diffusion of the interstitial H along the coincidence interface of tetragonal MoSi2(110) with TiN(001), periodic interface cell with 6:12 surface cells, 1.7° between the lattices, TiN strain 2.7% × -3.8%
functional: RPBE
remark: the same calculation in r2SCAN missed its lab check; an idealized interface
migration barrier (along [-111]): 0.81 eV
migration barrier (in the plane, perpendicular to [-111]): 0.81 eV
migration barrier in the easiest direction minus the bulk's: 0.45 eV
migration barrier in the easiest direction minus the bulk's, plus the segregation energy: -0.52 eV

diffusion of the pair of substitutional Al and a vacancy on Si sites in bulk C11b MoSi2
functional: r2SCAN
remark: not checked against measurements
migration barrier: 0.60 eV

CuAu-I ordered In₀.₅Ga₀.₅As [#115], Ptᵢ migration, an ordered alloy, path: the lowest for long-range travel, charge 0
functional: r2SCAN
remark: not checked against measurements
migration barrier: 0.68 eV

V₂AlC [#194], vacancy-assisted Pd migration, substitutional on the Al site, paired with V_Al
functional: RPBE on r2SCAN geometries
remark: not checked against measurements; activation energies built on it missed their lab check
migration barrier (within the (001) plane): 0.82 eV
top of the highest hop in which the guest moves (above the lowest guest-vacancy pair): 0.82 eV

TaSi₂ [#180], vacancy-assisted Be migration, substitutional on the Si site, paired with V_Si
functional: PBEsol on r2SCAN geometries
remark: not checked against measurements; activation energies built on it missed their lab check
migration barrier (within the (001) plane): 0.91 eV
upper bound on the migration barrier (in all three dimensions): 1.21 eV
top of the highest hop in which the guest moves (above the lowest guest-vacancy pair): 0.87 eV

TiSi [Pnma], Si migration by the vacancy mechanism, self-diffusion, axes b < c < a
functional: optB86b-vdW on r2SCAN geometries
remark: not checked against measurements; activation energies built on it missed their lab check
migration barrier (in all three dimensions): 2.70 eV

TaC [#225], Crᵢ migration
functional: PBEsol on r2SCAN geometries
remark: not checked against measurements
migration barrier (in all three dimensions): 1.22 eV
solution energy at the highest saddle (against bulk Cr): 8.30 eV

ScAl [#221], vacancy-assisted Mn migration, substitutional on the Sc site, paired with V_Sc
functional: r2SCAN
remark: not checked against measurements; the whole cell distorts, so it may depend on the cell's size; an upper bound; activation energies built on it missed their lab check
migration barrier (in all three dimensions): 1.71 eV
top of the highest hop in which the guest moves (above the lowest guest-vacancy pair): 1.54 eV

MoP [#187], vacancy-assisted Ti migration, substitutional on the Mo site, paired with V_Mo
functional: PBEsol on r2SCAN geometries
remark: not checked against measurements; a structure wasn't relaxed in its final electronic state; a saddle isn't fully relaxed; activation energies built on it missed their lab check
migration barrier (within the (001) plane): 4.16 eV
upper bound on the migration barrier (in all three dimensions): 5.64 eV
top of the highest hop in which the guest moves (above the lowest guest-vacancy pair): 3.10 eV

VN [#187], Ptᵢ migration
functional: optB86b-vdW on r2SCAN geometries
remark: not checked against measurements
migration barrier (in all three dimensions): 1.16 eV
solution energy at the highest saddle (against bulk Pt): 14.83 eV

RuAl [Pm-3m], In migration by the vacancy mechanism, on Al's site, paired with a vacancy of Al
functional: optB86b-vdW on r2SCAN geometries
remark: not checked against measurements; a structure wasn't relaxed in its final electronic state; an upper bound; activation energies built on it missed their lab check
migration barrier (in all three dimensions): 3.26 eV
top of the highest hop in which the guest moves (above the lowest guest-vacancy pair): 3.18 eV

PtAl₂ [#225], vacancy-assisted Ta migration, substitutional on the Al site, paired with V_Al
functional: PBEsol on r2SCAN geometries
remark: not checked against measurements; activation energies built on it missed their lab check
migration barrier (in all three dimensions): 1.37 eV
top of the highest hop in which the guest moves (above the lowest guest-vacancy pair): 1.37 eV

TiC [#225], Rhᵢ migration
functional: RPBE on r2SCAN geometries
remark: not checked against measurements
migration barrier (in all three dimensions): 1.68 eV
solution energy at the highest saddle (against bulk Rh): 8.16 eV
energy of the true interstitial above the lowest form, where it takes a host atom's site: 1.60 eV
migration barrier as a true interstitial, never resting on a host atom's site: 0.49 eV

hafnon (HfSiO₄), Ptᵢ migration, path: the lowest for long-range travel along one line, charge 0
functional: r2SCAN
remark: not checked against measurements
migration barrier: 0.81 eV
migration volume (positive if pressure raises the barrier): 2.0 Å³
slope of the migration barrier with tensile biaxial strain in the (001) plane: -71 meV/%
slope of the migration barrier with tensile strain under uniaxial stress along [100] (minimum over orientations): -35 meV/%
slope of the migration barrier with tensile strain under uniaxial stress along [100] (maximum over orientations): -32 meV/%

ZrC [Fm-3m], Zn migration by the interstitial mechanism
functional: r2SCAN
remark: not checked against measurements
migration barrier (in all three dimensions): 1.53 eV
solution energy at the highest saddle (against bulk Zn): 7.05 eV

Ni₂Al₃ [#164], vacancy-assisted vanadium migration, substitutional on the Al site, paired with V_Al
functional: r2SCAN
remark: not checked against measurements; an upper bound; activation energies built on it missed their lab check
migration barrier (within the (001) plane): 0.76 eV
upper bound on the migration barrier (in all three dimensions): 1.02 eV
top of the highest hop in which the guest moves (above the lowest guest-vacancy pair): 0.51 eV

Ti₂AlN [#194], vacancy-assisted La migration, substitutional on the Al site, paired with V_Al
functional: r2SCAN
remark: not checked against measurements; activation energies built on it missed their lab check
migration barrier (within the (001) plane): 1.30 eV
top of the highest hop in which the guest moves (above the lowest guest-vacancy pair): 1.30 eV

diffusion of the interstitial O in bulk Al3Sc
functional: RPBE+D4
remark: the same calculation in r2SCAN missed its lab check
migration barrier: 0.43 eV

IrO₂ [#136], vacancy-assisted Y migration, substitutional on the Ir site, paired with V_Ir
functional: PBEsol on r2SCAN geometries
remark: not checked against measurements; a structure wasn't relaxed in its final electronic state; activation energies built on it missed their lab check
migration barrier (along [001]): 4.61 eV
upper bound on the migration barrier (in all three dimensions): 4.83 eV
top of the highest hop in which the guest moves (above the lowest guest-vacancy pair): 2.84 eV

α-quartz GeO₂, Moᵢ migration, path: the lowest for long-range travel along one line, charge +2
functional: PBEsol
remark: not checked against measurements
migration barrier: 1.41 eV

TiTaN₂ [#141], vacancy-assisted Be migration, ordered alloy, substitutional on the N site, paired with a N vacancy
functional: optB86b-vdW on r2SCAN geometries
remark: not checked against measurements; activation energies built on it missed their lab check
migration barrier (along [010]): 2.54 eV
upper bound on the migration barrier (in all three dimensions): 2.97 eV
top of the highest hop in which the guest moves (above the lowest guest-vacancy pair): 1.94 eV

diffusion of the pair of substitutional Cl and a vacancy on Al sites along the coincidence interface of Al3Sc(111) with Si-terminated 3C-SiC(111), periodic interface cell with 4:13 surface cells, 13.9° between the lattices, SiC strain 4.1% × 4.1%
functional: PBEsol
remark: the same calculation in r2SCAN missed its lab check; an idealized interface; a lower path may exist
migration barrier (along [10-1]): 2.19 eV
migration barrier (along [-12-1]): 2.19 eV
migration barrier in the easiest direction minus the bulk's: 0.68 eV
migration barrier in the easiest direction minus the bulk's, plus the segregation energy: -1.09 eV

BN [#216], Va_B-mediated Zr_B diffusion, path: the lowest for long-range travel, charge -2
functional: HSE06
remark: not checked against measurements
migration barrier: 5.24 eV
migration volume (positive if pressure raises the barrier): 1.2 Å³
slope of the migration barrier with tensile biaxial strain in the (001) plane (minimum over orientations): -167 meV/%
slope of the migration barrier with tensile biaxial strain in the (001) plane (maximum over orientations): 174 meV/%
slope of the migration barrier with tensile strain under uniaxial stress along [110] (minimum over orientations): -231 meV/%
slope of the migration barrier with tensile strain under uniaxial stress along [110] (maximum over orientations): 211 meV/%

Mo₃Si [#223], Geᵢ migration
functional: optB86b-vdW on r2SCAN geometries
remark: not checked against measurements; a lower path may be missing
migration barrier (in all three dimensions): 1.12 eV
solution energy at the highest saddle (against bulk Ge): 7.28 eV

diffusion of the pair of substitutional Cl and a vacancy on Si sites along the coherent interface of C54 TiSi2(001) with O-terminated α-quartz SiO2(0001), surface meshes matched 1:1, azimuthal rotation 0.1°, epitaxial strains in SiO₂ of -2.9% and -3.4%, Miller indices for a < b < c
functional: RPBE
remark: the same calculation in r2SCAN missed its lab check; an idealized interface
migration barrier (along [110]): 2.52 eV
migration barrier (in the plane, perpendicular to [110]): 2.52 eV
migration barrier in the easiest direction minus the bulk's: 1.40 eV
migration barrier in the easiest direction minus the bulk's, plus the segregation energy: -2.22 eV

interstitial C atom diffusing along the (110) twin boundary of MnP-prototype NiSi
functional: PBEsol
remark: not checked against measurements
migration barrier (along [001]): 1.41 eV
migration barrier (along [1-10]): 1.41 eV
migration barrier in the easiest direction minus the bulk's: 0.47 eV
migration barrier in the easiest direction minus the bulk's, plus the segregation energy: -0.26 eV

NiSi₂ [#225], vacancy-assisted Os migration, substitutional on the Ni site, paired with V_Ni
functional: r2SCAN
remark: not checked against measurements; activation energies built on it missed their lab check
migration barrier (in all three dimensions): 4.69 eV
top of the highest hop in which the guest moves (above the lowest guest-vacancy pair): 4.69 eV

TaN [#187], vacancy-assisted Ir migration, substitutional on the N site, paired with V_N
functional: RPBE on r2SCAN geometries
remark: not checked against measurements; activation energies built on it missed their lab check
migration barrier (within the (001) plane): 3.62 eV
upper bound on the migration barrier (in all three dimensions): 3.97 eV
top of the highest hop in which the guest moves (above the lowest guest-vacancy pair): 3.62 eV

RhAl [#221], vacancy-assisted Au migration, substitutional on the Rh site, paired with V_Rh
functional: RPBE on r2SCAN geometries
remark: not checked against measurements; an upper bound; activation energies built on it missed their lab check
migration barrier (in all three dimensions): 3.22 eV
top of the highest hop in which the guest moves (above the lowest guest-vacancy pair): 2.12 eV

Ta₂AlC [#194], Liᵢ migration
functional: optB86b-vdW on r2SCAN geometries
remark: not checked against measurements
migration barrier (within the (001) plane): 0.62 eV
upper bound on the migration barrier (in all three dimensions): 5.12 eV
solution energy at the highest saddle (against bulk Li): 2.16 eV

NbSi2 [P6222], W migration by the interstitial mechanism
functional: PBEsol on r2SCAN geometries
remark: not checked against measurements
migration barrier (in all three dimensions): 0.77 eV
solution energy at the highest saddle (against bulk W): 6.07 eV

diffusion of the pair of substitutional Sn and a vacancy on Si sites in bulk C54 TiSi2
functional: RPBE
remark: not checked against measurements
migration barrier: 0.83 eV